Simulation summary

Within GGA-PBEsol, Ca4GeTe3S2 (P1, triclinic) is found to have a volume of 27.3 Å³/atom.
Ti3Rh3Pt3Cu2Pd (P-1, triclinic) was studied in HSE06, where its volume equals 14.0 Å³/atom.
Nb2SiC (P6_3/mmc, hexagonal) was studied in MACE-MPA-0 (machine-learned potential), where its volume equals 14.0 Å³/atom.
Within GGA-PBEsol, Y2NiZn (P4/mmm, tetragonal) is found to have a volume of 20.1 Å³/atom.
Cs2H4AsPO8 (C2) was studied in HSE06, where its volume equals 15.7 Å³/atom.
Within EAM (force field), Zr2TiAl (Fm-3m) is found to have a volume of 20.5 Å³/atom.
CdZn5Se4S2 (P31m, trigonal) was studied in SevenNet-l3i5 (machine-learned potential), where its volume equals 23.5 Å³/atom.
Within r²SCAN, CaRu2O6 (P-31m, trigonal) is found to have a volume of 12.5 Å³/atom.
Within GGA-PBEsol, Nb5Ru3 (Cmmm, orthorhombic) is found to have a volume of 15.8 Å³/atom.
LaLuCu2O6 (R32) was studied in SevenNet-0 (machine-learned potential), where its volume equals 11.2 Å³/atom.
Within r²SCAN, In2BPAs2 (Imm2, orthorhombic) is found to have a volume of 22.1 Å³/atom.
Ta3NbSn2O12 (P1) was studied in PBEsol0+SOC, where its volume equals 12.6 Å³/atom.